Q: What does r2SCAN+rVV10 give for zincblende GaN with 25% Sc cation substitution (zero pressure, one Ga36Sc12N48 SQS) (remark: not checked against measurements)?
A: The ΔE relative to wurtzite is 51.9 meV per formula unit.

Task: estimate the PBE0-D3(BJ)//ωB97X-D3(BJ) result for gaseous CuCp(SMe2) (name: (cyclopentadienyl)(dimethyl sulfide)copper) (remark: not checked against measurements; the double hybrid and the other functionals disagree).
Answer: ionisation energy (vertical) 6.86 eV and vertical detachment energy (VDE) of the anion as a loosely bound fragment complex 2.68 eV

Task: estimate the RPBE result for Al at the Rh/TiN coincidence phase boundary with (111) planes facing each other and Ti-terminated TiN (Γ = 1/1.00 atoms/nm², 16:13 interface supercell, twisted by 13.9°, TiN lattice strained -0.4% and -0.4%) (remark: the same calculation in r2SCAN missed its lab check; an idealized interface, with no sites tried inside the TiN; the conductor would break within itself first).
Answer: Rice-Wang strengthening energy per solute atom (positive = strengthening, negative = embrittling), solute remaining on the Rh surface -0.21 eV

Task: estimate the r2SCAN+rVV10 result for bismuth-doped Hf0.5Zr0.5O2, monoclinic P21/c polymorph, 18.8% cation-site substitution, 4.69% of O sites vacant as compensation (zero pressure, one Hf13Zr13Bi6O61 SQS).
Answer: mean Born dynamical charge of Bi 4.43 e, mean Born dynamical charge of Hf 5.24 e, mean Born dynamical charge of Zr 5.28 e and mean Born dynamical charge of O -2.68 e

Task: estimate the PBEsol + Boltzmann transport with a constant mean free path result for the Nb-Pd compound NbPd2 in #71 (r2SCAN-optimized geometry with lattice parameters a < b < c) (remark: not checked against measurements).
Answer: three-axis average of the transverse orbital MR at a field-mean free path product of 100 T nm 0.43 %, three-axis average of the transverse orbital MR at a field-mean free path product of 1000 T nm 18 %, longitudinal Lorentz-force magnetoresistance Δρ/ρ0 (three-axis mean, B × mean free path = 100 T nm) 0.41 % and longitudinal Lorentz-force magnetoresistance Δρ/ρ0 (three-axis mean, B × mean free path = 1000 T nm) 14 %

Q: What does r2SCAN with HSE06 band edges give for an oxygen atom occupying a carbon lattice site in tetraboron carbide (B4C) in #8 (at the 2a Wyckoff position, CN = 4 (B), d_avg = 1.56 Å, Δμi = 0 for all exchanged species, referenced to the pure elements) (remark: not checked against measurements)?
A: The defect formation energy E^f for a mid-gap Fermi level is -1.56 eV and the favoured charge state with the Fermi energy at the middle of the band gap is 0.00 e.

Task: estimate the HSE06 on r2SCAN geometries result for an O atom (neighbours Ga at 1.87 Å (which has 4 O), Ga at 1.88 Å (3 O), Ga at 2.05 Å (5 O); 3.03 Å from the defect) at an O vacancy (charge +1; the missing O was bonded to 2 Ga; nearest metals Ga at 1.7 Å, Ga at 1.9 Å, Ga at 2.6 Å, In at 3.3 Å and In at 3.6 Å) in amorphous InGaO_x (In/Ga = 1/2) (remark: not checked against measurements; a learned potential made the glass; this form is never the stable one in HSE06).
Answer: A_iso(¹⁷O) -30.7 MHz, ¹⁷O hyperfine tensor eigenvalue closest to zero -15.6 MHz, ¹⁷O hyperfine coupling Ayy (intermediate-magnitude principal value) -16.1 MHz and principal ¹⁷O HFCC (largest in magnitude) -60.5 MHz

Q: What does rev-vdW-DF2 give for the surface reaction AlH(CH3)Br_ads → AlHBr_ads + CH3_ads on Al3Ti(110), Al termination (remark: the saddle is mainly another motion than the bond's breaking)?
A: The length of the breaking Al-C bond in the transition state is 2.29 Å, the modulus of the imaginary harmonic frequency of the transition structure on a rigid slab is 118 cm-1, the net Bader charge of the adsorbate at the transition state is -1.11 e and the zero-point energy correction to the forward activation energy is -0.03 eV.

Q: What does HSE06 give for W at the S site of a free-standing 2H-phase Janus WSSe monolayer?
A: The preferred charge state when the Fermi level lies at the middle of the band gap is 0.00 e, the stable charge state, max. is 1 e and the most negative stable charge state is -1 e.

Q: What does LAK on r2SCAN geometries give for an In atom (bonded to 5 O; to 6 O without the defect; 2.81 Å from the defect) at interstitial H (charge +1; as a hydroxyl; nearest metals Ga at 2.4 Å, In at 2.4 Å, Ga at 2.6 Å, Ga at 2.6 Å and In at 2.8 Å) in amorphous InGaO_x (In/Ga = 2/1) (remark: such values missed their lab check, which had only other elements; a learned potential made the glass; includes a lasting rearrangement of the glass)?
A: The ¹¹⁵In quadrupole coupling C_Q (eQV_zz/h) is -253 MHz.

Q: What does r2SCAN+rVV10//rev-vdW-DF2 give for ScF3 in R-3c (remark: not checked against measurements; has imaginary modes; counts from a magnetic state of an element, which rev-vdW-DF2 finds nonmagnetic)?
A: The ΔHf(298 K) from Sc(s) and F2(g, 1 bar), harmonic approximation is -4.273 eV/atom.

Task: estimate the r2SCAN with HSE06 band edges result for a calcium atom occupying a carbon lattice site in 4H-carborundum (lattice site of multiplicity 2 and Wyckoff letter b, bonded to 4 Si, bond lengths averaging 1.88 Å) (remark: a charge may not be stable; the host's gap may be too narrow).
Answer: trap level Et − Ev (−2/−1) 3.12 eV and trap depth Ec − Et (−2/−1) 0.01 eV

Task: estimate the rev-vdW-DF2 result for O2 occupying one Se site in an unsupported 1T-phase HfSe2 monolayer (remark: depends on the cell's size; the same atoms are lower as another defect; not checked against measurements).
Answer: formation energy of the neutral defect relative to gas-phase O2 and solid Se -4.86 eV

Q: What does rev-vdW-DF2 give for the reaction H2O* + O* → 2 OH* on Si-terminated C49-TiSi2(021) (axes a < c < b) (remark: this method missed its lab check)?
A: The activation barrier with respect to the separately adsorbed reactants is 0.04 eV.

Task: estimate the rev-vdW-DF2 result for Ir(CH2CHCH)(CO)3 adsorbed on the Ir(111) surface (remark: this method missed its lab check; some starts fell apart, so it may be short-lived).
Answer: ΔE_form (ref. Ir(s), CH4(g), H2O(g), H2(g)) 6.33 eV

Task: estimate the PBE0-D3(BJ)//ωB97X-D3(BJ) result for gaseous HNsBu2 (name: di-sec-butylamine).
Answer: ionisation energy (vertical) 8.07 eV and adiabatic ionization potential 7.41 eV